- AlCl3 adsorbed on Al/Cu-terminated θ-CuAl2(101): rev-vdW-DF2 zero-point energy change on adsorption (ΔZPE) 0.01 eV, net QTAIM charge on the adsorbate -0.32 e, work function change upon adsorption at one adsorbate per 1.41 nm² 0.61 eV, wavenumber of the stiffest harmonic adsorbate mode 513 cm-1
- β-Si$_3$N$_4$(0001) with NH$_2$ and NH coverages of 6.0 and 6.0 nm⁻², etch step (*N)2(*NH)Sn(NH2) + HCl(g) → (*N)2(*NH)SnCl + NH3(g) (HCl replacing NH2; Sn in place of the reacting Si atom), in-plane cell area of 1.50 nm²: HSE06-D3(BJ)//r2SCAN+rVV10 with a ωB97M-V cluster correction (remark: r2SCAN+rVV10 missed its lab check on barriers; a higher saddle may lie on the way; the saddle covers only a later part of the step) ΔE‡ relative to the initial state of the path 0.29 eV, ΔE$_{TS}$ vs. isolated reactants -0.79 eV
- Ni(PF$_3$)$_4$(ads) → Ni(PF$_3$)$_3$(ads) + PF$_3$(ads) on NiAl(110) (Al/Ni termination, Al precoverage 12.2 nm⁻²), A = 1.64 nm²: harmonic transition-state theory on rev-vdW-DF2 (remark: this method missed its lab check on clean surfaces' barriers; may be too fast, as any rise to the separated fragments isn't counted) log₁₀ of the surface reaction probability per collision from the gas phase at 300 °C -8.9
- fourth transition state in the aqueous cleavage of the Ge-Ge bond of Ge(OGeH3)3-GeH3 (a cluster model of germanium under its native oxide) by F⁻, 3 further explicit waters, etchant at 1 mol/L, associative path; at this point: H transfer: ωB97M-V/SMD//B3LYP-D4 IAO charge on the central Ge atom 1.71 e, IAO charge on the leaving Ge -0.14 e
- the reaction AlH(Cp)* → AlH* + (Cp)* on Al/Ru-terminated RuAl(110): RPBE//rev-vdW-DF2 (remark: this method puts whole depositions too far uphill; an adsorbate's ring lies on the surface, and has nearly left its metal) reaction energy with each species adsorbed separately -0.04 eV
- monoclinic HfO2 [P21/c], Os on Hf's site, charge -3, spin 1/2, about C1 symmetry, nucleus: O with 2 Hf at 2.02 to 2.13 Å and 1 Os at 2.09 Å, 2.09 Å from the atom with the most spin: r2SCAN on HSE06 geometries (remark: this charge is never the stable one) ¹⁷O nuclear quadrupole coupling e²Qq/h -2.49 MHz, Voronoi spin population of the atom 0.012 electrons
- transition state for O penetration into the Si-terminated TaSi$_2$(10$\bar{1}$2) surface, O overlayer of 9.8 nm⁻² (10/cell), least-bound adatom between its lowest-energy sites at depth ≤ 2.15 Å and at 2.15–4.3 Å, the rest remaining on the surface: rev-vdW-DF2 (remark: the saddle leads to a state with a displaced host atom) height h of O above the top atoms of the bare surface -2.21 angstrom, closest oxygen–silicon contact distance 1.74 angstrom, closest oxygen–tantalum contact distance 2.01 angstrom, distance from O to its nearest O neighbor in the adlayer 2.82 angstrom, net charge on oxygen (Bader partitioning) -1.39 e
- gaseous InCl2(OCH2CF3), name: dichloro(2,2,2-trifluoroethoxo)indium: G0W0@ωB97X-D3(BJ)//ωB97X-D3(BJ) (remark: not checked against measurements) vertical ionization energy from occupied level 20 (counted from the HOMO, degenerate levels as one) 24.9 eV, vertical ionization energy from occupied level 21 (counted from the HOMO, degenerate levels as one) 26.2 eV, vertical ionization energy from occupied level 22 (counted from the HOMO, degenerate levels as one) 26.3 eV, vertical ionization energy from occupied level 23 (counted from the HOMO, degenerate levels as one) 26.5 eV, vertical ionization energy from occupied level 24 (counted from the HOMO, degenerate levels as one) 31.4 eV, vertical ionization energy from occupied level 25 (counted from the HOMO, degenerate levels as one) 39.0 eV
- Mo [Im$\bar{3}$m], defect pair of silicon and off-center fluorine, each replacing one molybdenum atom,, 108-site cell, d$_{pair}$ = 4.64 Å, site-to-site distance 4.46 Å, 1 host neighbor in common, CN(F–Mo) = 5: PBEsol on rescaled r2SCAN geometries (remark: the same calculation in r2SCAN missed its lab check on indium's pairs in Cu and Ag; may include binding to the vacancy beside F; may not be converged with the k-mesh) binding energy of the complex (positive if association is favoured) -0.018 eV
- interstitial Ir in amorphous Y$_2$O$_3$, defect charge -1, E$_F$ at mid-gap, mean over cells (lowest-energy site in each): DD-PBE0 on r2SCAN geometries (remark: not checked against measurements; a learned potential made the glass) solution energy (atomic Ir reference) -3.05 eV
- Si(100)-(2×1), with one H on each dimer atom, Cl atom (bonded to Ta; Cl-Ta 2.25 Å) of intact adsorbed TaCl5, coverage 0.85 per nm²: PBEsol ΔSCF on r2SCAN+rVV10 geometries (remark: not checked against measurements) core-level Cl 2p3/2 binding-energy shift relative to Cl bonded to Ta in gaseous TaCl$_5$, a mean over 5 such atoms -1.47 eV
- Lu$_2$Ni$_2$Al [Immm], (111) single crystal, transport along [1$\bar{1}$0], fully diffuse surface scattering (p = 0): r2SCAN + a Boltzmann size-effect model (remark: not checked against measurements; its bulk resistivity comes from a calculation that missed its lab check) 295 K resistivity of a square nanowire, 5 nm × 5 nm cross-section 79.4 μΩ cm, 295 K resistivity of a square nanowire, 10 nm × 10 nm cross-section 54.7 μΩ cm, 295 K resistivity of a square nanowire, 20 nm × 20 nm cross-section 42.5 μΩ cm